Calculated properties

K2(HCO3)F·H2O (P21/m); r²SCAN; isochoric specific heat at 298 K 0.937 J/(g K)